DFT results

compound  symmetry  case  theory  remark  result
Bi2O2Se  I4/mmm  (001) surface, anti-ThCr2Si2-type structure, 18.4 Å slab, relaxed in the 1×1 cell, a cut that shares one atomic plane's atoms between the two sides, with O outermost on both sides  r²SCAN  the clean faces are a reconstruction, which may need heat to form; may depend on the slab's thickness; may be a surface state  ionisation potential (vacuum level minus highest occupied level) 5.44 eV
4H-SiC  P63mc  B on C's site next to Mg on Si's site, on the quasi-cubic site of C and the quasi-cubic site of Si, net spin 1 μB at charge +2 and 2 μB at charge +1  r²SCAN  it has rearranged away from the named sites; one charge is never the lowest (negative U); the same atoms are lower as another defect  mass-weighted displacement ΔQ between charge states +2 and +1 1.32 amu^½ Å; largest shift in atomic position between the relaxed +2 and +1 charge states 0.14 Å